Calculated properties

Compound & Symmetry & Case & Method & Remark & Result \\
\hline
the gas-phase protolysis Sc(Me-amd)3 + HI → Sc(Me-amd)2I + HMe-amd & - & HMe-amd: N,N'-dimethylacetamidine, Me-amd: N,N'-dimethylacetamidinate & ωB97X-D3(BJ) & - & length of the first reactant's scandium–nitrogen bond undergoing reaction 2.18 angstrom; Mayer bond index for the Sc-N bond that reacts in the first reactant 0.99; q_Hirshfeld(Sc) in the first reactant 0.50 e; length of the hydrogen–iodine bond that reacts in the second reactant 1.61 angstrom; Mayer bond index for the H-I bond that reacts in the second reactant 0.99 \\
saddle point for N migration into the Ru(101̄1) surface & - & N coverage 1.5 atoms/nm², between the most stable subsurface sites at depths of up to 2.15 Å and 2.15–4.3 Å & rev-vdW-DF2 & - & maximum relaxation distance of any host atom 0.30 angstrom; host-lattice strain energy 1.55 eV \\
atomic fluorine adsorbed on suspended monolayer 2H-WS₂ subjected to 2% equibiaxial tension & - & - & HSE06 & - & stable defect charge q (E_F = midgap) 0.00 e; maximum stable defect charge q_max 1 e; lower end of the range of stable charges -1 e \\
AlH₂(N(CH₃)₃)(a) → AlH₂(a) + N(CH₃)₃(a) on mixed Al/Ru-terminated RuAl (110) & - & - & harmonic transition-state theory on RPBE//rev-vdW-DF2 & - & log10 of the rate constant of the forward reaction in s⁻¹ at 200 °C -6.9; log10 of the rate constant of the forward reaction in s⁻¹ at 300 °C -3.5; log10 of the rate constant of the forward reaction in s⁻¹ at 400 °C -1.1; log10 of the reverse reaction rate per site in s⁻¹ at unit coverages and 300 °C 2.6 \\
TiCpCl3 adsorbed on Al-terminated Al3Ti(110) precovered with 8.6 Cl per nm² & - & A = 1.4 nm² & r2SCAN+rVV10//rev-vdW-DF2 & the same calculation in rev-vdW-DF2 missed its lab check on clean surfaces; the surface itself rearranges; an adsorbed state may be short-lived; may include a further rebuilding of the surface; the layer is metastable & adsorption energy ΔE_ads (exothermic negative) -0.55 eV \\
cubic AuAl₂ (gold dialuminide) & #225 & Mo diffusion via vacancies, substituting for Al, as a complex with a vacant Al site & r2SCAN & not checked against measurements; activation energies built on it missed their lab check & migration barrier in all three dimensions 2.16 eV; highest saddle-point energy for solute jumps, relative to the most stable solute–vacancy pair 2.16 eV \\
tetragonal NbAl₃ (niobium trialuminide) & #139 & Ge diffusion via vacancies, substitutional on the Al site, paired with an Al vacancy, chemical potentials limited by the elemental phases or spontaneous vacancy formation, competing compounds neglected & RPBE on r2SCAN geometries & the same calculation in r2SCAN missed its lab check; diffusion in real samples may be far faster & Nb-rich activation energy for diffusion via equilibrium vacancies 2.19 eV; Al-rich activation energy for diffusion via equilibrium vacancies 2.74 eV \\
AlAs & F-43m & recoiling Al atom, bonded to 4 As, 144-atom cell at 0 K, kicked along [-1 1 0.2], 43° from pointing at a bonded neighbour, on a line that passes 0.6 Å from the Al atom 4.0 Å ahead, one trajectory after a recoil of 10.9 eV & r2SCAN molecular dynamics & - & kinetic energy of the primary knock-on atom at 3.84 fs 10.38 eV; kinetic energy of the primary knock-on atom at 5.15 fs 9.99 eV; kinetic energy of the primary knock-on atom at 7.84 fs 8.94 eV; kinetic energy of the primary knock-on atom at 10.71 fs 7.73 eV; kinetic energy of the primary knock-on atom at 17.05 fs 6.43 eV; kinetic energy of the primary knock-on atom at 23.72 fs 6.15 eV \\
reaction Rh(EtCp)(chd)(g) + 69/2 O3(g) → Rh(s) + 13 CO2(g) + 69/2 O2(g) + 17/2 H2O(g) & - & chd: 1,3-cyclohexadiene & RPBE//rev-vdW-DF2 & this method missed its lab check, putting depositions too far uphill & reaction energy (electronic) -121.72 eV; Δ_rG at 200 °C, p_i = 1 bar for every gas -135.41 eV; Δ_rG at 300 °C, p_i = 1 bar for every gas -138.38 eV; Δ_rG at 400 °C, p_i = 1 bar for every gas -141.29 eV \\
hydroxylated anatase TiO₂(001) slab with 4.7 terminally bound OH per nm² of surface & - & surface Ti atom (bonded to 5 O, and to O of the adsorbate; 1.4 Å below the adsorbate-free surface's top heavy atom) beside the adsorbed product of the step O-TiF3* + H2O → O-TiF2(OH)* + HF (earlier: TiF4 binds at O-H and loses F as HF), coverage 0.78 × 10¹⁴ cm⁻² & r2SCAN ΔSCF on r2SCAN+rVV10 geometries & its lab check passed, but had no case like this; the real surface's full reconstruction is left out; its calibration, in a metal, may not carry over; the product may have lower forms; less sure for a transition metal in a compound & BE(Ti 2p3/2) relative to E_vac of the surface prior to adsorption (single-line experimental calibration) 463.43 eV \\
ligand redistribution Co(CH₂CHCH₂)(CO)₃(g) + Al(C₂H₅)₃(g) → Co(C₂H₅)(CO)₃(g) + Al(CH₂CHCH₂)(C₂H₅)₂(g) & - & - & transition-state theory with Eckart tunneling on r2SCAN-D4//ωB97X-D3(BJ) & not checked against measurements; a lower saddle may exist & log10 of the high-pressure-limit rate constant (cm³ molecule⁻¹ s⁻¹) at 100 °C -26.3; log10 of the high-pressure-limit rate constant (cm³ molecule⁻¹ s⁻¹) at 200 °C -24.2; log10 of the high-pressure-limit rate constant (cm³ molecule⁻¹ s⁻¹) at 300 °C -22.8; log10 of the high-pressure-limit rate constant (cm³ molecule⁻¹ s⁻¹) at 400 °C -21.8 \\
CoAl & Pm-3m & in shear on (110) along [1-11], other stresses relaxed & r2SCAN & not checked against measurements; run without spin, though a magnetic state lies lower at the highest stress & critical engineering shear strain at the stress peak 24.5 % \\
reduced-density amorphous InGaZnO₄ (ρ = 5.53 g cm⁻³) & - & O atom (neighbours Ga at 1.93 Å (which has 4 O), Zn at 2.01 Å (4 O), Zn at 2.08 Å (4 O), In at 2.18 Å (5 O); 2.56 Å from the defect) at an O vacancy holding two H (charge 0; as two H on metals; the missing O was bonded to 3 In and 1 Ga; nearest metals Ga at 1.9 Å, In at 2.3 Å, In at 2.4 Å, In at 2.8 Å and Zn at 3.3 Å) & r2SCAN & not checked against measurements; a learned potential made the glass; includes a lasting rearrangement of the glass; with the core hole its sign may differ & ΔE_B(O 1s, initial state) with respect to the pristine-film O average -0.18 eV; initial-state O 1s core-level binding energy shift relative to the same atom in the defect-free structure -0.80 eV \\
transition state of the gas-phase protolysis Ti(CH3CH(CH3)O)4 + HCl → Ti(CH3CH(CH3)O)3Cl + CH3CH(CH3)OH & - & singlet pathway & ωB97X-D3(BJ) & - & length of the developing hydrogen–oxygen bond 1.18 angstrom; MBO(H···O) for the bond being formed 0.44 \\
Si(111)-H (one H per top Si atom) with F substituted for H at 5.2 nm⁻² & - & one impact of a neutral 50 eV Ar atom, normal incidence, aimed 0.1 Å from the highest Si atom, on a line passing 0.10 Å from an H 1.5 Å above the top and 0.10 Å from an Si at the top, slab at 0 K, depths below the host's highest atom, negative above it & r2SCAN molecular dynamics & one trajectory, not a mean & rise in potential energy 23.8 fs into the simulation 9.35 eV; rise in potential energy 31.4 fs into the simulation 11.77 eV; rise in potential energy 107 fs into the simulation 20.47 eV; rise in potential energy 224 fs into the simulation 16.11 eV; rise in potential energy 290 fs into the simulation 14.26 eV; rise in potential energy 345.5 fs into the simulation 12.43 eV \\
cubic yttrium sesquioxide & - & N_{O}, spin state with total moment 0 μB for defect charge +1 and 1 μB for defect charge 0 & HISS + one-dimensional multiphonon theory with HSE06 coupling & one charge is never the lowest (negative U); the spin is unsure; a lower electronic state was found; the carrier changes its orbital on the way; one vibration describes it poorly; the host also self-traps holes; such values missed their lab check badly, and real capture can be far faster & direct nonradiative multiphonon hole capture cross section at room temperature, initial charge state 0 4.8e-15 cm² \\
(V_O + H) near the interface of GaN(0001) with overlying Al₂O₃ & - & depth 1.1 Å in a-Al₂O₃ from interface 1 with the Ga face (0001) of GaN & HSE06 & one site in one model; includes a wider rearrangement of the stack; not checked against measurements & H binding energy, E_F at the bottom of the GaN conduction band, reference interstitial H 5.1 Å into amorphous Al₂O₃, positive when bound 0.71 eV \\
bulk GaF3 & R-3c & etch reaction GaF3(s) + THF(g) → GaF3(THF)(g) & ωB97M-V//r2SCAN+rVV10 & only r2SCAN+rVV10 has a lab check's verdict & overall ΔE per removed atom 1.29 eV \\
bare α-quartz SiO2(0001), closed by siloxane bridges & - & N atom (in C2H6N; bonded to 2 C, and to Si of the surface) of the adsorbed product of the step SiMe3(NMe2) → SiMe3* + NMe2*, coverage 0.70 per nm² & PBEsol ΔSCF on r2SCAN+rVV10 geometries & its lab check passed, but had no case like this; the product may have lower forms & BE(N 1s) relative to E_vac of the surface prior to adsorption (single-line experimental calibration) 404.28 eV \\
second intermediate in the aqueous cleavage of the Si-O bond of Si(NH2)2(OH)-OSiH3 (a cluster model of silicon oxynitride) by H2F3⁻ & - & 3 further explicit waters, etchant at 1 mol/L, associative path; at this point: adduct & ωB97M-V/SMD//B3LYP-D4 & - & Wiberg bond index of the Si–O bond to the leaving group 0.68; IAO net charge q(Si) of the central atom 1.90 e; intrinsic atomic orbital (IAO) charge of the departing oxygen -1.03 e; Wiberg index of the Si–F bond just formed 0.58 \\
amorphous In-Ga-Zn oxide (In:Ga:Zn = 3:2:1) & - & O atom (bonded to 1 In and 2 Ga; 2.65 Å from the defect) at an O vacancy (charge 0; the missing O was bonded to 1 In, 1 Ga and 2 Zn; nearest metals In at 1.7 Å, Zn at 1.9 Å, Zn at 2.2 Å, Ga at 2.6 Å and In at 3.6 Å) & r2SCAN & such values missed their lab check; a learned potential made the glass; includes a lasting rearrangement of the glass; the sign means little, as η is near 1 & ¹⁷O quadrupole coupling C_Q (eQV_zz/h) -4.78 MHz; EFG tensor asymmetry 0.98 \\
orthorhombic TaIr & #51 & - & r2SCAN & not checked against measurements; the lattice has imaginary phonons at 295 K in one or more functionals & open Fermi surface sheets as a percentage of total Fermi surface area 88 %; closed hole pocket share of the Fermi surface area 8 %; relative Fermi surface area of closed electron-like pockets 4 % \\
zinc-blende CdS & F-43m & Pt on Cd's site, with the pure elements as reservoirs & HSE06 & a hybrid suits this metal reservoir poorly; not checked against measurements & formation energy with the Fermi level at midgap 2.74 eV; q minimizing the formation energy E_f(q) at E_F = E_g/2 above the VBM 0.00 e; formation energy E_f of the defect with charge +1 for a Fermi level at the top of the valence band 1.89 eV; formation energy E_f of the defect with charge 0 for a Fermi level at the top of the valence band 2.74 eV; formation energy E_f of the defect with charge -1 for a Fermi level at the top of the valence band 4.48 eV \\
reaction CH3* → CH2* + H* on Si-terminated TaSi2(10-12) precovered with 7.9 CH3 per nm² & - & A = 1.53 nm² & harmonic transition-state theory on RPBE//rev-vdW-DF2 & the surface itself rearranges; the layer rearranges into a higher form than its reference, and a lower one may exist; the layer has a lower arrangement that the search missed & log10 of the rate constant of the forward reaction in s⁻¹ at 200 °C 6.9; log10 of the rate constant of the forward reaction in s⁻¹ at 300 °C 7.8; log10 of the rate constant of the forward reaction in s⁻¹ at 400 °C 8.5 \\
the reaction SiHCl* → SiH* + Cl* on Co/Si-terminated CoSi2(110) & - & - & RPBE//rev-vdW-DF2 & not checked against measurements & energy of reaction with all species adsorbed separately -0.32 eV \\
amorphous In-Ga-Zn-O (In:Ga:Zn = 5:1:3) & - & Ga atom (bonded to 4 O; 3.33 Å from the defect) at interstitial H (charge -1; as H on metal; nearest metals Zn at 1.7 Å, In at 1.9 Å, Zn at 2.6 Å, In at 3.2 Å and In at 3.3 Å) & LAK on r2SCAN geometries & such values missed their lab check; a learned potential made the glass; usually not the lowest form at this charge; includes a lasting rearrangement of the glass; the sign means little, as η is near 1 & C_Q(⁷¹Ga) 9.8 MHz \\
reactant complex of the gas-phase oxidative addition MoHCp(CO)2 + SiH2Cl2 → MoH(SiH2Cl)CpCl(CO)2 & - & singlet state & PBE0-D3(BJ)//ωB97X-D3(BJ) & not checked against measurements & enthalpy at 298 K with respect to the infinitely separated reactants -177.3 kJ mol⁻¹ \\
gas-phase dissociative electron attachment e⁻ + VH(NHMe)3 → V(NHMe)3 + H⁻ & - & - & B2GP-PLYP-D3(BJ)//ωB97X-D3(BJ) & not checked against measurements & thermochemical threshold at 0 K 2.07 eV \\
a-InZnO (In:Zn = 1:3) & - & O atom (bonded to 3 In and 1 Zn; 3.77 Å from the defect) at an O vacancy with one H 3.4 Å away (charge -1; as H on metal; the missing O was bonded to 3 In and 1 Zn; the metals nearest to the vacant site are In at 1.7 Å, Zn at 2.0 Å, Zn at 2.2 Å, Zn at 2.7 Å and Zn at 3.0 Å) & HSE06 on r2SCAN geometries & such values missed their lab check; a learned potential made the glass; it may ionize in a larger cell; metals trap two of the electrons, and in HSE06 such forms are almost never as stable as charge +1; the sign means little, as η is near 1 & ¹⁷O quadrupole coupling C_Q (eQV_zz/h) -3.98 MHz \\
thermal ALD of RhSi on Si-terminated MnP-type RhSi(011) (axes b < a < c) from Rh(C2H4)2Cp, then Si2H6 & - & doses: 10 Pa for 2 s then 100 Pa for 10 s, with 5 s purges & a mean-field microkinetic model on r2SCAN+rVV10//rev-vdW-DF2 (worse than guessing on published processes) & this model missed its lab check; the model has no sink for the precursor's carbon, so any that stays limits growth; no growth of RhSi; that may be false, as this functional puts deposition too far uphill & net growth per cycle of rhodium at a deposition temperature of 100 °C 0.00 atoms/nm²; net growth per cycle of silicon at a deposition temperature of 100 °C 0.00 atoms/nm² \\
zinc blende indium monophosphide & #216 & Si_{In}-V_{P} pair, charge +1, Cs symmetry, local vibrational mode: the 2nd highest of 5 & RPBE at r2SCAN's lattice & - & harmonic frequency calculated in the 64-atom host supercell with one k-point 431 cm-1 \\
initially bare amorphous HfO2, then modified (O replaced by 2 Cl: 7.5 per nm²) & - & recoil ejection of HfCl4 from the surface, kick along the outward normal to the group HfCl4 as a whole with ligands that it shared with its neighbours, which has 2 Hf-Cl and 1 Cl-Hf bonds to the surface and whose Hf lies 1.39 Å below the highest atom, 1.19 nm² cell at 0 K & r2SCAN & a learned potential made the glass & pre-recoil average Bader net charge of the hafnium atoms bonded to it 2.38 e \\